Calculated properties

According to HSE06 hybrid DFT, nickel vanadium germanide (Ni$_{4}$V$_{2}$Ge$_{5}$) (space group #72) (uniaxial ε_[100] = +2%, ε$_{⊥}$ = 0) has a calculated bandgap energy of 0.0 eV.
At the r²SCAN+rVV10 level, SnSTe (space group #6) (Pm ordered phase, 43% dissimilar pairs) shows a formation energy of -0.3 eV per atom.